Calculated properties

DFT (r2SCAN) run on SrCu3 in P63/mmc, no. 194 finished: average Bader charge of Sr = 1.35 e, average Bader charge of Cu = -0.45 e
r²SCAN+rVV10 run on Ta2NiTe5 in Cmcm finished: average Bader charge of Ni = -0.17 e, average Bader charge of Ta = 1.39 e, average Bader charge of Te = -0.52 e
r²SCAN+rVV10 run on Rb3LaHo2Se6 in C2/m, no. 12 finished: average Bader charge of Rb = 0.79 e, average Bader charge of La = 1.85 e, average Bader charge of Ho = 1.91 e, average Bader charge of Se = -1.34 e
r²SCAN+rVV10 run on P4N4Br8 in P42/n, no. 86 finished: average Bader charge of P = 2.75 e, average Bader charge of N = -2.12 e, average Bader charge of Br = -0.31 e
r²SCAN+rVV10 run on Rb4Pu3SbTe8 in R-3m, no. 166 finished: average Bader charge of Rb = 0.78 e, average Bader charge of Pu = 1.61 e, average Bader charge of Sb = 0.76 e, average Bader charge of Te = -1.09 e
DFT (r2SCAN) run on ordered MgGe0.5Si0.5N2 in Pmn21, no. 31 finished: average Bader charge of Mg = 1.70 e, average Bader charge of Ge = 2.06 e, average Bader charge of Si = 3.15 e, average Bader charge of N = -2.15 e
DFT (r2SCAN) run on Rh5GaAl2 in Pbam, no. 55 finished: average Bader charge of Rh = -0.94 e, average Bader charge of Ga = 0.63 e, average Bader charge of Al = 2.04 e
DFT (r2SCAN) run on RbBi(SeO4)2 in R-3, no. 148 finished: average Bader charge of Rb = 0.91 e, average Bader charge of Bi = 2.17 e, average Bader charge of Se = 2.95 e, average Bader charge of O = -1.12 e
r²SCAN+rVV10 run on CsYbCl3 in Pm-3m, no. 221 finished: average Bader charge of Cs = 0.88 e, average Bader charge of Yb = 1.59 e, average Bader charge of Cl = -0.82 e
DFT (r2SCAN) run on La2RhPdGe4 in Amm2, no. 38 finished: average Bader charge of La = 1.56 e, average Bader charge of Rh = -0.91 e, average Bader charge of Pd = -0.85 e, average Bader charge of Ge = -0.34 e
r²SCAN+rVV10 run on NaAuTe2 in P21/c finished: average Bader charge of Na = 0.84 e, average Bader charge of Au = -0.23 e, average Bader charge of Te = -0.30 e
r²SCAN+rVV10 run on BaB2S4 in R-3, no. 148 finished: average Bader charge of Ba = 1.56 e, average Bader charge of B = 1.78 e, average Bader charge of S = -1.28 e
DFT (r2SCAN) run on AgAs3O8 in C2/m, no. 12 finished: average Bader charge of Ag = 0.78 e, average Bader charge of As = 2.88 e, average Bader charge of O = -1.18 e
DFT (r2SCAN) run on Bi2BrF5 in Immm, no. 71 finished: average Bader charge of Bi = 2.22 e, average Bader charge of Br = -0.62 e, average Bader charge of F = -0.76 e
r²SCAN+rVV10 run on Y5Sb4Se in I4/mmm, no. 139 finished: average Bader charge of Y = 1.74 e, average Bader charge of Sb = -1.78 e, average Bader charge of Se = -1.55 e
r²SCAN+rVV10 run on Ag3Ru(NH3)6(CN)6·2H2O in P-1, no. 2 finished: average Bader charge of Ag = 0.48 e, average Bader charge of Ru = 1.41 e, average Bader charge of C = 0.81 e, average Bader charge of O = -1.22 e, average Bader charge of N = -1.31 e, average Bader charge of H = 0.47 e
DFT (r2SCAN) run on LiYPt2Ge2 in P-3m1, no. 164 finished: average Bader charge of Li = 0.86 e, average Bader charge of Y = 1.86 e, average Bader charge of Pt = -1.44 e, average Bader charge of Ge = 0.08 e
r²SCAN+rVV10 run on Ag2PtBr6 in R-3, no. 148 finished: average Bader charge of Ag = 0.53 e, average Bader charge of Pt = 0.65 e, average Bader charge of Br = -0.28 e
DFT (r2SCAN) run on Y3MgPd3 in Cmcm, no. 63 finished: average Bader charge of Y = 1.61 e, average Bader charge of Mg = 1.35 e, average Bader charge of Pd = -2.06 e
r²SCAN+U run on SrLaMnTiO6 in P1 finished: average Bader charge of Sr = 1.62 e, average Bader charge of La = 2.16 e, average Bader charge of Mn = 1.84 e, average Bader charge of Ti = 2.34 e, average Bader charge of O = -1.33 e
DFT (r2SCAN) run on K2SrNb6F18 in R-3, no. 148 finished: average Bader charge of K = 0.93 e, average Bader charge of Sr = 1.74 e, average Bader charge of Nb = 1.67 e, average Bader charge of F = -0.76 e
r²SCAN+rVV10 run on BaAg2Se2 in P-3m1 finished: average Bader charge of Ag = 0.27 e, average Bader charge of Ba = 1.40 e, average Bader charge of Se = -0.97 e
r²SCAN+rVV10 run on Ba2AuP3 in Fmmm, no. 69 finished: average Bader charge of Ba = 1.37 e, average Bader charge of Au = -0.56 e, average Bader charge of P = -0.73 e
r²SCAN+U run on NH4FeMo2O8 in Pnma finished: average Bader charge of N = -1.15 e, average Bader charge of H = 0.50 e, average Bader charge of Fe = 2.04 e, average Bader charge of Mo = 2.78 e, average Bader charge of O = -1.06 e